Simulation summary

Crystal  Symmetry  System  Method  Remark  Result
AlCu  P-6m2  -  DFT-r2SCAN  -  density of states within about 0.2 eV of the Fermi level 0.216 states/eV per atom; mean Fermi velocity 8.755 10⁵ m/s
Zr2NSe  R-3m  -  DFT (LDA)  -  density of states within about 0.2 eV of the Fermi level 0.393 states/eV per atom; mean Fermi velocity 5.162 10⁵ m/s
HfCrTiN$_{3}$  #156  -  DFT-PBEsol  not the ground state  density of states within about 0.2 eV of the Fermi level 0.369 states/eV per atom; spin polarisation near the Fermi level -1.08 %; largest spin moment on one atom 1.945 μB
AgGaTeSe  #6  -  PBEsol+D3  -  density of states within about 0.2 eV of the Fermi level 0.382 states/eV per atom
TiWCP  R3m  -  DFT-PBEsol  -  density of states within about 0.2 eV of the Fermi level 0.523 states/eV per atom; mean Fermi velocity 3.917 10⁵ m/s
FeCoPdNi  #47  uniaxial [010] strain of +3%  DFT-r2SCAN  -  density of states within about 0.2 eV of the Fermi level 0.459 states/eV per atom; mean Fermi velocity 4.747 10⁵ m/s; spin polarisation near the Fermi level -39.15 %; largest spin moment on one atom 3.125 μB
ZrTaNb$_{2}$N$_{4}$  #156  +2.4% (0001) biaxial strain, out-of-plane dimension fixed  DFT-r2SCAN  -  density of states within about 0.2 eV of the Fermi level 0.254 states/eV per atom; energy relative to the unstrained cell 29.07 meV/atom; mean in-plane stress, positive in tension 17.00 GPa
Mo$_{2}$Ru$_{3}$  #164  at 5 GPa  DFT-r2SCAN  -  density of states within about 0.2 eV of the Fermi level 0.930 states/eV per atom
GaAlNP  #160  -  DFT-PBE  -  density of states within about 0.2 eV of the Fermi level 0.157 states/eV per atom; mean Fermi velocity 4.753 10⁵ m/s
Ce$_{4}$AuPdCu$_{2}$  #47  at 4 GPa  revPBE  -  density of states within about 0.2 eV of the Fermi level 2.043 states/eV per atom
copper thiogallate (CuGaS$_{2}$)  #156  -3% (0001) biaxial strain, out-of-plane dimension fixed  DFT-PBEsol  doubtful  density of states within about 0.2 eV of the Fermi level 0.079 states/eV per atom; mean in-plane stress, positive in tension -6.340 GPa
LiAu$_{2}$  #164  under biaxial strain of +1.2% in the (0001) plane  DFT (LDA)  -  density of states within about 0.2 eV of the Fermi level 0.256 states/eV per atom; mean Fermi velocity 11.78 10⁵ m/s